[PBEsol on r²SCAN+rVV10 geometries] short-circuited W(110)/Hf0.5Zr0.5O2(001)/W(110) capacitor with a polar Pca2_1 film, 8 cation planes thick, ordered alloy, bcc W strained to fit the film, abrupt single-domain model, polarization counted from cubic fluorite, with Nb in place of all the outermost cations and 1/2 O added for each outermost cation at its top interface, polarized away from the top interface (remark: not checked against measurements): change in conduction band offset at the top electrode relative to the stoichiometric interface = 0.10 eV
[r2SCAN] Mo vacancy on Mo/Si-terminated A15 Mo3Si(100), ideal bulk truncation, energetically most favorable termination (remark: this method missed its lab check on pure metals' adatoms): migration energy barrier ΔE_m for the faster of two perpendicular axes in the surface plane = 1.58 eV, activation energy of diffusion, formation plus migration (along the faster of two perpendicular surface axes, stoichiometric crystal at 300 °C) = 2.43 eV, diffusion barrier along the slower of two orthogonal surface directions = 2.97 eV, activation energy of diffusion, formation plus migration (along the slower of two perpendicular surface axes, stoichiometric crystal at 300 °C) = 3.83 eV
[HSE06 band edges on the r²SCAN+rVV10 line-up] a shorted capacitor of polar (Pca21) HfO2 (001) between RhAl(110) electrodes, 8 cation planes thick, CsCl-type RhAl strained to fit the film, abrupt single-domain model, polarization counted from cubic fluorite (remark: this method missed its lab check): conduction-band offset from the electrode Fermi level (P away from the interface) = 2.47 eV, electron barrier Φ_e at the interface with positive bound polarization charge = 2.85 eV, depth of the valence-band maximum below the electrode Fermi level (P away from the interface) = 3.70 eV, hole barrier height for polarization directed toward the interface = 3.32 eV
[r²SCAN ΔSCF on HSE06 geometries] SiO2 film on the Si(001) substrate, O atom (bonded to 2 Si at 1.63 Å with an angle of 128°; 3.2 Å from the defect's centre; 2.1 Å into the amorphous SiO2 from the interface) at an O dangling bond (backed by one Si) with Cl in place of the O (charge 0; 4.0 Å into the amorphous SiO2 from the interface) in a stack (remark: atoms' shifts narrowly missed their lab check; one small model of the interface): change in the same atom's O 1s binding energy on introducing the defect = -0.29 eV
[PBE0-D3(BJ)] gaseous HfEt2: min. d(Hf-C) (central atom–ligand) = 2.132 Å, maximum Hf-C distance between the central atom and its ligands = 2.164 Å, IAO charge on the central Hf = 0.68 e, net Bader charge on the Hf center = 1.14 e
[rev-vdW-DF2//r²SCAN+rVV10] bare α-quartz SiO2(0001), closed by siloxane bridges, etch step (*O)4Si + HF(g) → (*O)3SiF + *OH (HF breaking the Si-O back bond), simulation cell with a 1.44 nm² cross-section parallel to the surface (remark: r2SCAN+rVV10 missed its lab check on barriers; a higher saddle may lie on the way): ΔE‡ relative to the adsorbed state = 1.78 eV, transition-state energy relative to the separated reactants = 1.56 eV, E_TS − E_intermediate for the reverse step = 0.52 eV
[r²SCAN+rVV10] amorphous TiO2 surface with an OH density of 4.1 nm⁻², H2O adsorbed on a full inhibitor layer of acetylacetone (enol) (bound by Hacac + OH* → C5H7O2* + H2O; 2.0 per nm²), cell footprint 1.46 nm² (remark: this method missed its lab check on layers' densities and losses; one patch of a glass that a learned potential made): molecular adsorption energy (negative if bound) = -0.69 eV
[PBEsol + transition-state theory with r²SCAN vibrations] W5Si3 (I4/mcm, tetragonal), stoichiometric composition (remark: the same calculation in r2SCAN missed its lab check on diffusion in compounds; leaves out a mechanism that could be faster; a lower path may exist): activation energy for net-transport (non-tracer) diffusion of W in the basal plane at 300 °C = 5.11 eV, lg(D_⊥c/(cm²/s)) of W, net-transport non-tracer diffusivity, T = 100 °C = -69.1, lg(D_⊥c/(cm²/s)) of W, net-transport non-tracer diffusivity, T = 300 °C = -45.0, lg(D_⊥c/(cm²/s)) of W, net-transport non-tracer diffusivity, T = 400 °C = -38.4
[r2SCAN] a-InGaZnO4 (low density, 5.53 g/cc), Zn atom (bonded to 4 O; 2.44 Å from the defect) at an O vacancy holding one H (charge +1; as H on metal; the missing O was bonded to 1 Ga and 2 Zn; nearest metals Ga at 1.7 Å, Zn at 1.8 Å, Zn at 2.4 Å, Zn at 3.3 Å and Zn at 3.4 Å) (remark: not checked against measurements; a learned potential made the glass; without the cell's charged background, about 0.2 eV higher per unit of positive charge; with the core hole its sign may differ): Zn 1s binding energy shift without final-state effects, relative to the Zn average in the defect-free film = 0.28 eV, Zn 1s BE shift (initial state only, same atom, defective minus pristine) = 0.49 eV
[r²SCAN+rVV10] AlN (wurtzite), Mg content 25% and Ta content 12.5% of cation sites, (0001) layer, +1% biaxial strain, one quasi-random Al30Mg12Ta6N48 structure, lowest polarization-inversion path found with no constraint on the path, 48 formula units: saddle-point volume per cation site = 23.21 Å3, c/a at the transition state = 1.562, calculated electronic band gap (at the transition state) = 2.01 eV
[harmonic transition-state theory on r²SCAN+rVV10//rev-vdW-DF2] the reaction HCOOH* → CHOH* + O* on Mo(110) precovered with 10.7 O per nm², 1.12 nm² cell (remark: the same calculation in rev-vdW-DF2 missed its lab check on clean surfaces' barriers; the layer has a lower arrangement that the search missed; the barrier may be far too high, as the path may not begin at the reactant's lowest pose; counts from the reactant's rearranged layer; the top may be too high, as its layer is in a higher form than the reactant's): log10 of the reverse reaction rate per site in s⁻¹ at unit coverages and 300 °C = -8.2
[ωB97M-V//ωB97X-D3(BJ)] gaseous FeF2(CO)4, name: tetracarbonyldifluoroiron (remark: a ground state's spin is unsure): energy change of the cation on relaxation from the neutral geometry = -0.99 eV, energy of the relaxed, rearranged anion relative to the anion at the neutral geometry = -1.13 eV
[rev-vdW-DF2] reaction Ti(CH3)Cl3(g) + 3 Al(CH3)3(g) → Al3Ti(s) + 7/2 C2H6(g) + 3 CH3Cl(g) (remark: this method missed its lab check, putting depositions too far uphill): electronic reaction energy ΔE_r = 0.33 eV, Gibbs reaction energy at 200 °C, all gases at 1 bar each = 0.33 eV, Gibbs reaction energy at 300 °C, all gases at 1 bar each = 0.26 eV, Gibbs reaction energy at 400 °C, all gases at 1 bar each = 0.21 eV
[r²SCAN-D4/SMD//B3LYP-D4] aqueous Ge-O scission with the HF/H3O⁺ pair as the etchant (GeCl3-OGeH3 cluster for GeO2), 1 M pre-complexed etchant, +3 explicit H2O, associative route (remark: this method missed its lab check): free energy of the fourth transition state (Ge–O bond breaking with hydrogen transfer) with respect to the isolated reactants at 25 °C = 42.3 kJ mol⁻¹, ΔG(separated reactants → product complex) at 25 °C = 33.8 kJ mol⁻¹
[scalar-relativistic LDA] Be–N pair (neutral atoms, isolated), lowest-energy state found, with respect to the isolated atoms (remark: not checked against measurements): interaction energy at a separation of 0.6 Å = 52.40 eV, interaction energy at a separation of 0.7 Å = 33.26 eV, interaction energy at a separation of 0.8 Å = 19.26 eV, interaction energy at a separation of 0.9 Å = 9.688 eV, interaction energy at a separation of 1 Å = 3.808 eV, interaction energy at a separation of 1.1 Å = 0.479 eV
[PBEsol on HSE06 geometries] Si2N2O (Cmc2_1, orthorhombic), silicon–nitrogen divacancy, charge +1, spin 1, about C1 symmetry, nucleus: Si with 2 O at 1.63 to 1.64 Å and 2 N at 1.72 to 1.93 Å, part of the defect, 3.31 Å from the atom with the most spin: Voronoi spin population of the atom = 0.017 electrons
[RPBE + Boltzmann transport] tetragonal YC2 (I4/mmm, tetragonal) (remark: the same calculation in r2SCAN missed its lab check): ρ_a(373 K), phonon-limited = 28.5 μΩ·cm, c-axis phonon-limited resistivity at 373 K = 15.3 μΩ·cm, average electrical resistivity over crystal directions at 373 K, phonon scattering only = 22.1 μΩ·cm
[r2SCAN] 4H-SiC (P6_3mc, hexagonal), fluorine substitutional on carbon complexed with an arsenic substitutional on silicon, charge-state-specific ground-state geometry (remark: not checked against measurements): minimum principal component of the elastic dipole tensor for q = 0 (positive = expansive) = -5.8 eV, second-largest principal component of the elastic dipole tensor for charge state 0 (positive if the defect expands the lattice) = 16.0 eV, highest principal component of the elastic dipole tensor, P_max (charge state 0, positive for expansion of the host) = 28.8 eV
[r²SCAN + Landauer transport] Si guest atoms at the symmetric (20-21)[1-210] tilt boundary of hcp Ru, replacing Ru, 4.18 solute atoms per nm² (remark: this method missed its lab check on pure metals' clean boundaries; may not be converged): added area-specific resistance vs. the undoped boundary = 0.223 fΩ m², RA product = 0.689 fΩ m², R̄ = 50.9 %, ballistic Landauer conductance per unit area = 0.7381 ×10¹⁵ S/m²
[HSE06] alpha-Al2O3, oxygen divacancy, charge-state-specific ground-state geometry (remark: the supercell may bias an open shell's anisotropy; not checked against measurements): Fermi level above E_V at which the stable charge state changes between +1 and 0, for a hydrostatic volume change of -1.5% = 4.257 eV, Fermi level above E_V at which the stable charge state changes between +1 and 0, for a hydrostatic volume change of +1.5% = 4.355 eV, Fermi level above E_V at which the stable charge state changes between +1 and 0, with -2% biaxial strain in the (001) plane = 4.153 eV, Fermi level above E_V at which the stable charge state changes between +1 and 0, with +2% biaxial strain in the (001) plane = 4.261 eV, (+1/0) charge transition level above the VBM at -1% strain under uniaxial stress along [100], most favorable defect orientation = 4.276 eV, (+1/0) charge transition level above the VBM at +1% strain under uniaxial stress along [100], most favorable defect orientation = 4.283 eV
[r²SCAN+rVV10] otherwise H-covered Si(001)-2×1, with one Ge atom in the nearest like top site that isn't bonded to the site, reaction Ge2H6(g) → GeH3* + GeH3* (dissociative adsorption) at the two atoms of one dimer (bare Si and bare Si), 2.36 nm² cell: shorter of the two new Ge-Si bond distances in the product = 2.37 Å, length of the longer of the two newly formed Ge–Si bonds in the product = 2.37 Å
[HSE06-D3(BJ)//r²SCAN+rVV10] Si(111):F with one F per top Si, etch step (*Si)3Si• + C2F6(g) → (*Si)3SiF + CF3(CF2)(g) (the dangling bond taking F from C2F6), simulation cell with a 1.15 nm² cross-section parallel to the surface (remark: this method missed its lab check on barriers; semilocal DFT tends to lower or remove radicals' barriers): ΔE‡ relative to the adsorbed state = 1.26 eV, transition-state energy relative to the separated reactants = 1.06 eV, energy barrier of the back reaction from the adsorbed products = 1.45 eV, E_a,overall (largest rise from any state to a later one, incl. desorption) = 1.26 eV
[r²SCAN+rVV10] SiHCl3/(2×1)-O/W(110) with half a monolayer of threefold-site O, adsorbed as the whole molecule, 0.88 per square nanometre (remark: at best metastable, as a reacted form is lower in r2SCAN+rVV10): shortest nonbonded Cl···W distance between adsorbate Cl and surface W = 3.52 Å, maximum change in Si–Cl bond length upon adsorption = 0.013 Å, maximum change in Si–H bond length upon adsorption = -0.003 Å
[PBE0-D3(BJ)/SMD//B3LYP-D4] aqueous reaction of HF with SiH(OH)2–NHSiH3 (a molecular model of silicon nitride) to cleave the Si–N linkage, 3 additional explicit water molecules, 1 M etchant, associative mechanism (remark: this method missed its lab check; ωB97M-V's Si-N barriers are far below those from measured etch rates): effective activation Gibbs energy at 25 °C (maximum rise above the lowest preceding minimum, reactants included) = 52.8 kJ mol⁻¹, per-bond log10 TST rate (rate in s⁻¹) for 1 M etchant at T = 25 °C = 3.5
[HSE06-D3(BJ)//r²SCAN+rVV10] bare hexagonal La2O3(0001), reaction HfCl4 → HfCl3* + Cl* (dissociative adsorption), cell cross-section 1.20 nm² parallel to the surface (remark: r2SCAN+rVV10 missed its lab check on barriers; a lower path may exist; the saddle may be that of another motion): transition-state energy relative to the adsorbed state = 0.68 eV, transition-state energy relative to the separated reactants = -2.65 eV, reverse activation barrier E_a(rev) = 0.04 eV
[harmonic transition-state theory on rev-vdW-DF2] TiBr3* dissociation to TiBr2* + Br* over Si-terminated TiSi(210) (lattice constants b < c < a) (remark: this method missed its lab check on barriers): log10 k_f(200 °C) in s⁻¹ = 7.5, log10 k_f(300 °C) in s⁻¹ = 8.4, log10 k_f(400 °C) in s⁻¹ = 9.0, log10 of the reverse reaction rate per site in s⁻¹ at unit coverages and 300 °C = 12.0
[rev-vdW-DF2 on r²SCAN+rVV10 geometries] hydrogenated amorphous silicon nitride (a-SiN:H, 20 at.% H, Si44N62H26 supercell), one HF molecule, bottleneck geometry for a single cell: centre to nearest atom of the empty glass 1.58 Å, ring composition 9 Si and 9 N, shortest guest–glass separation H···N 1.40 Å (remark: not checked against measurements; the glass is a bond-switching model; for the intact gas, which may also react with the glass): permeation activation energy E_P (maximum along the most favorable pathway through the glass, measured from the free gas) = 0.07 eV, bottleneck energy of the easiest diffusion path through the glass, relative to the most stable site = 0.72 eV
[PBEsol ΔSCF on r²SCAN+rVV10 geometries] TiSi2(001) (Strukturbericht C54, clean surface), surface Ti atom (bonded to H and 8 Si, and to C and Al of the adsorbate; 0.1 Å above the adsorbate-free surface's top heavy atom) beside intact adsorbed AlMe3, at a coverage of 0.64/nm² (remark: its lab check passed, but had no case like this; the thin slab distorts; the surface is metastable, as it has a lower form; a bond of the surface opens): E_B(Ti 2p3/2) − E_B(substrate Ti 2p3/2) = 0.64 eV
[B2GP-PLYP-D3(BJ)//ωB97X-D3(BJ)] gas-phase dissociative electron attachment e⁻ + 2-C5F8 → C2F5 + CF3CC⁻, parent molecule: octafluoro-2-pentyne (remark: not checked against measurements): thermodynamic energy threshold E_thr at 0 K = 1.20 eV
[r2SCAN] baddeleyite-type HfO2, hydrogen interstitial complexed with a zirconium substitutional on hafnium, charge state +1: Bader partial charge q on one hafnium atom lying 2.9 Å from the defect center = 2.66 e, Bader partial charge q on one oxygen atom lying 3.1 Å from the defect center = -1.35 e, Bader partial charge q on one hafnium atom lying 3.3 Å from the defect center = 2.65 e, Bader partial charge q on one oxygen atom lying 3.3 Å from the defect center = -1.36 e, average net Bader charge of 2 oxygen atoms at a distance of 3.4 Å from the defect centre = -1.35 e, Bader partial charge q on one oxygen atom lying 3.7 Å from the defect center = -1.30 e
[r²SCAN+rVV10] t-phase (P42/nmc) ZrO2 with Y and Ce dopants on 12.5% and 6.25% of the cation sites and compensating vacancies on 3.12% of the O sublattice, fully relaxed Zr26Y4Ce2O62 supercell, one special quasi-random structure (remark: this method missed its lab check; the tetragonal cell is distorted, and is tetragonal only on average): one third of the trace of the static dielectric tensor at fixed strain = 32.6, smallest principal component of the clamped static dielectric tensor = 25.6, intermediate principal value of the clamped static dielectric tensor = 32.9, largest eigenvalue of the static dielectric tensor at fixed strain = 39.4
[ωB97X-D3(BJ)] encounter complex of Co(CH2CHCH2)(CO)2 and SiH2Cl2 en route to the oxidative-addition product Co(CH2CHCH2)(SiH2Cl)Cl(CO)2 in the gas phase, singlet spin state: Si–Cl distance (bond broken in the reaction) = 2.09 Å, Mayer bond index of the Si-Cl bond that the reaction cleaves = 1.07, d(Co–Si) for the bond formed by the reaction = 2.22 Å, Co-Si MBO (bond formed on reaction) = 0.78, d(Co–Cl) for the bond formed by the reaction = 3.51 Å, Co-Cl MBO (bond formed on reaction) = 0.04